Computed values

Within r2SCAN with HSE06 band edges, the oxygen vacancy (V$_{\mathrm{O}}$) in RbBiCr$_{4}$O$_{14}$ (P2$_{1}$/c, no. 14) (site 4e at 0.13 0.22 0.87) (remark: further charges may be stable) is found to have an E$_{ZPL}$ (hole capture, initial charge +1) of 1.72 eV, a reorganization energy for hole capture by the q = +1 defect of 0.69 eV, a mean energy of the phonons coupled to hole capture by a centre of charge +1 of 79 meV, a crossing-point barrier for nonradiative multiphonon hole capture by the center in charge state +1 of 0.38 eV, a vertical emission energy for radiative hole capture by the +1 state of 1.03 eV and an emission linewidth at 300 K for hole capture by the +1 charge state of 0.58 eV.

the (01$\bar{1}$1) TiCrAs$_{2}$ surface (P$\bar{3}$m1, no. 164) (terminated by Cr over 2 As) was studied in DFT-r2SCAN, where its Cr surface-atom displacement along the outward normal, referenced to the slab center equals -0.38 Å.

the (301) Co$_{5}$Ni$_{4}$ surface (I4/mmm, no. 139) (terminated by Co$_{5}$Ni$_{4}$ over Co$_{5}$Ni$_{4}$) was studied in DFT-r2SCAN, where its vacuum work function equals 4.97 eV.

platinum disulphide (PtS$_{2}$) (R$\bar{3}$m, no. 166) was studied in r2SCAN+rVV10 with HSE06 band edges, where its p-type pinning level above the valence band edge equals -0.16 eV and its E$_{C}$ − E$_{F}$ at the n-type dopability limit equals -0.64 eV.

Within DFT-HSE06, interstitial Pt in MgO (Fm-3m) (remark: further charges may be stable) is found to have an emission FWHM at 300 K for electron capture in charge state +1 of 0.79 eV.

Within DFT-HSE06, the (110) Na$_{2}$TiCl$_{4}$ surface (Pbam, no. 55) (terminated by Na over Cl, from the bulk band edges) is found to have an ionisation energy of 4.41 eV.

Within r2SCAN with HSE06 band edges, antisite strontium on the indium sublattice (Sr$_{\mathrm{In}}$) in Sr$_{2}$InTaO$_{6}$ (C2/m, no. 12) is found to have an ε(0/−1) − E$_{v}$ of 1.10 eV and an E$_{c}$ − ε(0/−1) of 4.62 eV.

the (001) Zr$_{3}$P surface (P4$_{2}$/n, no. 86) (terminated by Zr (out of ZrP) over P (out of ZrP), Zr, Zr, Zr, Zr, ZrP, ZrP and Zr) was studied in DFT-r2SCAN, where its Zr surface-atom displacement along the outward normal, referenced to the slab center equals -0.28 Å.

Within DFT-HSE06, the indium–magnesium complex (In$_{\mathrm{Hf}}$–Mg$_{\mathrm{Hf}}$) in baddeleyite-type hafnium(IV) oxide (remark: the host may rearrange around In_Hf–Mg_Hf(+2); the host may rearrange around In_Hf(+1); the host may rearrange around Mg_Hf(+1)) is found to have a pairing energy (In$_{\mathrm{Hf}}$[+1] + Mg$_{\mathrm{Hf}}$[+1] ⇌ (In$_{\mathrm{Hf}}$-Mg$_{\mathrm{Hf}}$)[+2], isolated defects minus complex) of 0.69 eV.

A (100)-oriented surface of magnesium dinitrate (Mg(NO$_{3}$)$_{2}$) (Pa$\bar{3}$, no. 205) (terminated by O over NO, from the bulk band edges) was studied in DFT-HSE06, where its ionisation energy equals 10.26 eV.

Within DFT-r2SCAN, a neutral Co vacancy in Co2ZrAl (Fm-3m) (Co-rich) is found to have a formation energy E$_{f}$ of 0.90 eV.

Within r2SCAN+rVV10 with HSE06 band edges, S on F's site in PNF2 (Cmc21) is found to have an emission FWHM at 300 K for electron capture in charge state 0 of 0.71 eV.